First-principles data

crystal  space group  case  expt.  method  remark  result
CdGaNO  Pca21  (110) surface plane, film 8.9 angstroms in thickness  -  SOGGA  -  calculated energy band gap 0.79 eV
MoOICl3  P1  -  -  r²SCAN+rVV10  -  formation energy -1.21 eV per atom
BaCe2ZnS5  I4/mcm  P_S (4-fold site), 1/20 substitution  -  DFT (PBEsol)  -  total magnetic moment per cell 7 Bohr magnetons; largest local spin magnetic moment μ_spin 0.850 Bohr magnetons
TiSb2P2  Amm2  -  -  DFT (PBEsol)  doubtful: the cell and its end members may not have kept one structure  mixing enthalpy with respect to Cmmm TiP4 and Cmmm TiSb4 34.65 meV/atom
Ba3Lu2O6  I4/mmm  (101) surface plane, film 12.6 angstroms in thickness  -  HSE06 hybrid DFT  -  calculated energy band gap 3.88 eV
Fe2Pt2PdNi2  C2/m  -  -  MACE-MPA-0 (machine-learned potential)  -  volume 13.4 Å^3/atom
TiGe  Cmcm  (001) surface plane, film 9.2 angstroms in thickness  -  HSE06 hybrid DFT  -  density of states within about 0.2 eV of the Fermi energy 0.197 states/eV per atom
RbK2Ag3Sb2  R-3m  Vac_Rb^{0}, 32 atoms/cell  -  HSE06 hybrid DFT  -  calculated widest gap in the density of states around E_F 1.657 eV; calculated occupied-unoccupied gap 0.000 eV
L21 VRu2Ga  -  (110) surface plane, film 6.3 angstroms in thickness  -  r²SCAN+SOC  -  surface energy 2.62 J/m^2
Ag4TeO4S  P213  Ti_Ag (6-fold site), 1/16 substitution  -  HSE06 hybrid DFT  -  total magnetic moment per cell 1 Bohr magnetons; largest local spin magnetic moment μ_spin 0.862 Bohr magnetons
Mg5In4Al  P4/mmm  (110) surface plane, film 4.5 angstroms in thickness  -  DFT-LDA  doubtful: it includes the strain energy of another functional's geometry  surface energy 0.73 J/m^2
Mn3CoSi  P213  -  -  DFT (PBEsol)  -  formation energy -0.29 eV per atom
Y5Ru2Au  Fmmm  Ni_Au, 1/4 substitution  -  r2SCAN meta-GGA  -  density of states within about 0.4 eV of the Fermi energy 0.764 states/eV per atom
CuAl2Se4  P-42m  neutral Se vacancy, 28-atom cell  -  r2SCAN meta-GGA  -  density of states within about 0.4 eV of the Fermi energy 0.468 states/eV per atom
Y6RhZn  C2/m  Vac_Zn^{0}, 32-site supercell, all Δμ = 0 relative to the elemental phases  -  DFT (PBEsol)  -  formation energy E_f 0.66 eV
D019 Ti3Sn  -  Pb_Sn, 16.7% Pb-doped  -  r2SCAN meta-GGA  -  unit cell dimension a 5.898 Å; c lattice constant 4.759 Å; average of the 12 shortest interatomic distances from the doping site 2.972 Å; relative change in mean atomic volume 0.510 %
Ca4N2BrI  R-3m  -  -  HSE06 hybrid DFT  -  formation energy -1.36 eV per atom
Al4Zr2C5  R-3m  F_C (next to 3 Al and 3 Zr), 1/20 substitution  -  PET-MAD-S 1.6 (machine-learned potential)  -  energy of substitution -3.08 eV
Nb2TiMoC4  I-4m2  neutral Ti-on-Nb antisite (site 2 of 2), 32-atom cell  -  r²SCAN+SOC  -  density of states within about 0.4 eV of the Fermi energy 0.397 states/eV per atom
CaAg2GaS4  I-42m  (100) surface plane, film 13.6 angstroms in thickness  -  r2SCAN meta-GGA  -  average nearest-neighbor distance 2.399 Å; vertical distance between the film's topmost and bottommost nuclei 12.91 Å; shortest interatomic distance 2.251 Å
RuRhCo  P3m1  Mn_Rh, 1/9 substitution  -  PET-OMat-S (machine-learned potential)  -  energy of substitution -0.15 eV
Na2CdSTe  P3m1  (11-20) surface plane, film 4.6 angstroms in thickness  -  r2SCAN meta-GGA  -  surface energy 0.31 J/m^2
In3Ga2PAs4  Cm  Ga_As^{0} (site 2 of 4), 30-site supercell, all Δμ = 0 relative to the elemental phases  -  DFT-LDA  doubtful: it includes the strain energy of another functional's geometry  formation energy E_f 1.72 eV
WMo5Ir4Pt2  Pmm2  neutral Mo vacancy (site 1 of 5), 48-atom cell, from the pure elements  -  MACE-MPA-0 (machine-learned potential)  -  formation energy E_f 2.12 eV
tetragonal ZrO2  -  Pb_Zr, 1/8 substitution  undoped ZrO2 (tetragonal, P42/nmc): band gap 5.8 eV  DSH  -  calculated widest gap in the density of states around E_F 5.113 eV; calculated occupied-unoccupied gap 5.113 eV
pyrochlore Mn2Sb2O7  -  Sb_Mn^{0}, 44 atoms/cell  -  OFR2  not the ground state  density of states within about 0.4 eV of the Fermi energy 0.052 states/eV per atom; spin polarisation near the Fermi level -5.50 %; total magnetic moment per cell 34.92 Bohr magnetons; largest local spin magnetic moment μ_spin 4.565 Bohr magnetons
Y4SbBi3  P2/c  Vac_Bi^{0} (site 1 of 3), 32 atoms/cell  -  SCAN+rVV10  doubtful: the average over energy may be far from the value at the Fermi level itself, and can even change the other way  density of states within about 0.4 eV of the Fermi energy 0.235 states/eV per atom
SrZnO2  R-3m  -  -  DFT (PBEsol)  -  static dielectric constant ε_0 6.9
Cu2CdGeSeS3  Cm  -  -  MACE-MPA-0 (machine-learned potential)  -  volume 21.2 Å^3/atom
Ti2TaIr  P4/mmm  (110) surface plane, film 8.7 angstroms in thickness  -  DFT-LDA  -  calculated energy band gap 0.00 eV
Mg2B  P-3m1  -  -  v2-sregTM  -  density of states within about 0.4 eV of the Fermi energy 0.302 states/eV per atom
In3Se2S2  R3m  Vac_S^{0} (site 1 of 2), 28-site supercell, all Δμ = 0 relative to the elemental phases  -  r2SCAN meta-GGA  -  formation energy E_f 1.40 eV